Computed values

Crystal, Symmetry, System, Functional, Result, experimental value
CdO, Pm-3n, "neutral Cd vacancy, 24-atom cell", DFT-HSE06, calculated widest DOS gap near the Fermi level EF 0.824 eV; calculated energy separation between the highest filled and lowest empty states 0.391 eV; net magnetic moment of the simulation cell (spin only) 2 μ_B; maximum site-projected spin moment 0.349 μ_B, "undoped CdO (rocksalt, Fm-3m): band gap 0.84 eV (300 K, indirect)"
Ga4Se3S, "P-6m2, no. 187", "substitutional Cd impurity at the Ga site (site 2 of 4), 3.12% Cd substitution", r²SCAN+D3(BJ), calculated widest DOS gap near the Fermi level EF 1.374 eV; calculated energy separation between the highest filled and lowest empty states 0.000 eV, -
ZnCd5S2Te4, "P1, no. 1", "neutral S vacancy (next to 4 Cd), 24 atoms/cell", DFT-r2SCAN, calculated widest DOS gap near the Fermi level EF 1.132 eV; calculated energy separation between the highest filled and lowest empty states 1.132 eV, -
K2HF, "P4/mmm, no. 123", -, r²SCAN+D3(BJ), calculated widest DOS gap near the Fermi level EF 4.529 eV; calculated energy separation between the highest filled and lowest empty states 4.529 eV, -